Computed values

PET-OMat-S (machine-learned potential) run on Ga2AlPSb2 (P3m1) finished: bulk modulus = 52 GPa
SevenNet-0 (machine-learned potential) run on La2RuLi3 (R-3m) (remark: doubtful: the cell is unstable against strain in DFT) finished: bulk modulus = 56 GPa